{"compound": "low-density a-InGaZnO₄ (ρ = 5.24 g/cm³)", "system": "Ga atom (bonded to 4 O at 1.82 to 1.88 Å) (the higher in coupling of 2 such), non-defective cell, melt-quench realization 5", "method": "LAK on r2SCAN geometries", "remark": "such values missed their lab check; a learned potential made the glass", "⁷¹Ga QCC (C_Q) [MHz]": 13.5}